DFT results

Crystal  System  Functional  Remark  Fermi-referenced Rh 3d5/2 XPS binding energy calibrated to a single measured peak [eV]  EB(Rh 3d5/2) − EB(substrate Rh 3d5/2) [eV]  Rh 3d5/2 BE shift from the substrate line (initial-state part only) [eV]  Final-state (screening) contribution to the Rh 3d5/2 binding energy shift from the substrate line [eV]
clean (111) surface of rhodium  surface Rh atom (bonded to 9 Rh, and to Si of the adsorbate; level with the adsorbate-free surface's top heavy atom; one of 2 alike) beside reacted SiMe3Cl (split into C2H6Si (on Rh), CH3 (on Rh) and Cl (on Rh)), coverage 1.01 per nm²  r2SCAN ΔSCF on r2SCAN+rVV10 geometries  its lab check passed, but had no case like this; other products may be lower  306.77  -0.45  -0.49  0.04